DFT results

Compound; Symmetry; Method; Lowest zone-center optical phonon frequency (negative if imaginary) [cm-1]
Al2CaS4; R-3m; rVV10; 57.54